First-principles data

Q: What does optB88-vdW give for Ge2BiSbTe5 [R3m] (at 6 GPa)?
A: The atomic volume is 29.2 Å³ per atom.

Q: What does PET-OMat-S (machine-learned potential) give for SnHf2SiO8 [Imm2] (remark: without LO-TO splitting)?
A: The highest phonon wavenumber at q = 0 (without LO–TO splitting) is 809 cm⁻¹.

Q: What does PET-OMat-S (machine-learned potential) give for GeNbCSn [Pmm2] (remark: doubtful: it relaxed to a cell whose proportions differ from the given one's by over 8%; without LO-TO splitting)?
A: The highest phonon wavenumber at q = 0 (without LO–TO splitting) is 582 cm⁻¹.

Q: What does rSCAN give for a two-dimensional (2D) nanosheet of tungsten sulfide (WS2) (uniaxial Δa/a0 = +4.5%, with a the shortest lattice vector)?
A: The theoretical lowest direct bandgap is 1.674 eV.

Q: What does r2SCAN give for titanium niobium oxide (TiNbO4) [Cmmm]?
A: The ΔEf is -3.09 eV atom⁻¹.

Task: estimate the PBEsol result for TiSi4C5 [P3m1].
Answer: atomic volume 10.8 Å³ per atom

Task: estimate the PBE result for RuGe [F-43m].
Answer: relative energy vs. the P213 polymorph 795.6 meV/atom

Task: estimate the PBE result for intermetallic BaHfZn2 [P4/mmm] (+1% [110] uniaxial strain).
Answer: theoretical Eg 0.00 eV

Task: estimate the MACE-MPA-0 (machine-learned potential) result for NaCuInS3 [Imm2].
Answer: atomic volume 20.4 Å³ per atom

Q: What does PET-MAD-S 1.6 (machine-learned potential) give for Ga3P2As [P3m1] (at 4 GPa)?
A: The atomic volume is 20.0 Å³ per atom.

Task: estimate the PET-OMAD-S (machine-learned potential) result for iridium vanadium oxide (IrV3O6) [R3m] (biaxially strained by -1.5% in the (0001) plane).
Answer: atomic volume 20.0 Å³ per atom

Task: estimate the LAK result for intermetallic PdAuSn6Bi2 [P2].
Answer: theoretical Eg 0.00 eV

Task: estimate the r2SCANh result for indium gold oxide (InAu7O4) [C2/m].
Answer: theoretical Eg 1.11 eV

Task: estimate the PBEsol result for FeCoB2 [P21/m] (+3% uniaxial strain along [001]).
Answer: lattice parameter a 3.905 Å, cell length b 2.967 Å, c 5.362 Å, crystallographic density Dx 7.293 g/cc, mean nearest-neighbour distance 1.950 Å and smallest first-neighbour distance of cobalt 2.103 Å

Task: estimate the r2SCAN+rVV10 result for lead mercury tin selenide (Pb4HgSnSe6) [P-3m1] (remark: doubtful).
Answer: conduction-band effective mass 0.15 m0

Q: What does PBEsol give for TaW [Cmme] (-1% biaxial strain in the (100) plane)?
A: The theoretical Eg is 0.00 eV.

Task: estimate the LDA result for Sn2InN [P63/mmc].
Answer: electronic density of states near the Fermi level (within about 0.2 eV) 0.348 states/eV per atom

Q: What does AM05 give for Sr2ZrRuO6 [P4/mmm] (remark: not the ground state)?
A: The electronic density of states near the Fermi level (within about 0.2 eV) is 0.468 states/eV per atom.

Task: estimate the r2SCAN+rVV10 result for 2H-VSe2 [P63/mmc] (on the lattice of TaSe2).
Answer: max. atomic spin moment ms 1.180 μ_B

Task: estimate the SevenNet-0 (machine-learned potential) result for a sheet of Re3S4Se2.
Answer: ΔEf -0.39 eV atom⁻¹

Task: estimate the PBEsol result for permingeatite (Cu3SbSe4).
Answer: lattice parameter a 5.632 Å, c 11.20 Å, crystallographic density Dx 5.875 g/cc, mean nearest-neighbour distance 2.407 Å, smallest first-neighbour distance of selenium 2.376 Å and longest Se–X distance (X = first-shell neighbor) 2.626 Å
When it is measured, a = 5.631, c = 11.23 Å (permingeatite, natural mineral, minor As on Sb site) and the density is 5.77 g/cm³.

Task: estimate the vdW-DF-cx result for ZnPbO2 [P4mm] (remark: doubtful: it relaxed to a cell whose proportions differ from the given one's by over 8%).
Answer: theoretical Eg 1.41 eV

Q: What does PBEsol give for PbCaTi2O6 [R3m] (-1% biaxial strain in the (0001) plane)?
A: The elastic strain energy is 2.733 meV/atom and the mean in-plane stress σ∥ (positive = tensile) is -3.413 GPa.

Q: What does PBE+D3(BJ) give for wurtzite BP [P63mc]?
A: The ΔEf is -0.46 eV atom⁻¹.
Experimentally, BP (cubic, F-43m) has a formation enthalpy of -0.598 eV/atom (298 K).